- Zr4Pd2N in Fd-3m, cubic: r²SCAN (remark: without LO-TO splitting) highest optical phonon frequency at Γ 466 cm⁻¹